crystal	case	theory	remark	ΔE‡ (relative to the separated gas molecule and glass) [eV]
SiO2 (amorphous, densified)	reaction Si-O + NH3 → Si-NH2 + H-O of one molecule with one Si-O bond, lowest among the bonds of this kind examined	r2SCAN on r2SCAN+rVV10 geometries	barely checked against measurements; the glass is a bond-switching model; probably about 0.2 eV too low, to judge by coupled cluster on molecules	0.51